Compound & Symmetry & Case & Theory & Remark & Substitutional energy [eV] \\
\hline
SnCdSeTe & R3m & point defect Sb(Sn), 1/7 substitution & PET-OMAD-S (machine-learned potential) & doubtful: it includes the strain energy of another functional's geometry & 0.5 \\
SnGeSi & P3m1 & point defect As(Ge) (next to 1 Ge and 3 Sn), 1/8 substitution & PET-MAD-S 1.6 (machine-learned potential) & - & -0.1 \\